First-principles data

crystal  space group  system  functional  remark  result
GaAl2P2Sb  Imm2, No. 44  -  r2SCAN  -  formation energy from the elements -0.48 eV/atom
KBaBiI6  P312, No. 149  -  MACE-MPA-0 (machine-learned potential)  -  elastic stiffness coefficient c11 6.44 GPa; elastic stiffness coefficient c12 10.62 GPa; elastic stiffness coefficient c13 5.24 GPa; elastic stiffness coefficient c33 8.94 GPa; elastic stiffness coefficient c44 2.19 GPa
SrAuSi  Pmma, No. 51  -  r2SCAN  -  ρ(300 K) 19.8 uOhm cm
CsAuTeSe2  C2/c  -  PBEsol  -  effective mass of electrons 0.25 m0
SnZrSe3Te  P3m1, No. 156  -  r2SCAN+rVV10  without LO-TO splitting  highest-frequency Γ mode without LO–TO splitting 252 1/cm
LiSr2CuAs2  P-6m2, No. 187  -  HSE06  -  calculated band gap 1.25 eV
ordered Ge0.5Si4.5C  Pmm2, No. 25  +0.8% uniaxial strain along [100]  GFN1-xTB (tight binding)  -  calculated band gap 0.32 eV
YScTi  I4mm, No. 107  -  HSE06  -  density of electronic states g(E) within roughly 0.2 eV on either side of the Fermi level 1.092 states/eV per atom; mean Fermi velocity ⟨vF⟩ 2.842 10⁵ m/s
CaMg2Ag2  I4/mmm, No. 139  -  vdW-DF2  -  frequency of the lowest Γ-point optical mode (negative values denote imaginary frequencies) 70.49 1/cm
Zn2GaNO2  Cmc21, No. 36  -  HSE06  -  lattice parameter a 9.638 Å; unit-cell parameter b 5.608 Å; lattice parameter c 5.235 Å; density 5.785 g/cc; ⟨dNN⟩ 1.922 Å
HfRuIrIn  F-43m, No. 216  -  LDA  -  formation energy from the elements -0.61 eV/atom
GaAlS2Se  Cm, No. 8  -  rVV10  -  effective mass of electrons 0.22 m0